[HSE06] CsSnSe3 [P-1], (100) slab, film thickness 11.8 Å: electron affinity = 3.5 eV
[HSE06] MgCu2SnSe4 [P-42m]: enthalpy of formation = -0.6 eV/atom
[LDA] SnGe7Si4 [Pm], neutral Ge vacancy (V_Ge) (site 4 of 7), 24-atom supercell, elemental reference states (remark: doubtful: it includes the strain energy of another functional's geometry): formation energy E_f = 2.7 eV
[HSE06] Na2HgF4 [C2/m], (001) slab, film thickness 15.3 Å: calculated bandgap = 4.4 eV
[HSE03] ordered ZrSe1.5Te0.5 [Cm], atomically thin sheet, 2L (remark: doubtful: this k-mesh is coarse for a metal): electron affinity = 5.1 eV
[SevenNet-l3i5 (machine-learned potential)] Pt4InP [P4/mmm], neutral P vacancy (V_P), 24-atom supercell, elemental reference states: formation energy E_f = 2.4 eV
[HSE06] Fe3Pt2Ni [C2/m], (100) slab, film thickness 19.2 Å: magnetic moment = 1.9 μB per atom
[HSE06] ordered InP0.75As0.25 [I212121]: calculated widest gap in the density of states around EF = 1.090 eV, calculated energy gap between occupied and unoccupied states = 1.090 eV
[PET-OMAD-S (machine-learned potential)] Ru3Ir [Imm2], (100) slab, film thickness 6.8 Å: specific surface energy = 3.6 J m-2
[MACE-MPA-0 (machine-learned potential)] SrNiCuZn [R3m], Mn on the Ni site (Mn_Ni), 1 out of 8: energy of substitution = 1.1 eV
[HSE06] CsNaPbF6 [P312]: calculated widest gap in the density of states around EF = 5.916 eV, calculated energy gap between occupied and unoccupied states = 5.916 eV
[r²SCAN+D3(BJ)] β-TiCu4, (100) slab, film thickness 8.9 Å: work function = 4.3 eV
[HSE06] TiGeO4 [C2/m]: volume = 11 Å³/atom
[HSE06] MgCdZnTe3 [Imm2], (010) slab, film thickness 8.9 Å: electron affinity = 3.3 eV
[PET-OMat-S (machine-learned potential)] Ta4CN [C2/m], neutral Ta vacancy (next to 2 C and 1 N), 36-atom cell, from the pure elements: formation energy E_f = 3.3 eV
[HSE06] Ca2Au4SO7 [P1], closely spaced impurity pair: cell length a = 6.714 Å, b-axis lattice constant = 6.748 Å, unit-cell edge length c = 8.825 Å, shortest S···S pair distance d_min = 2.847 Å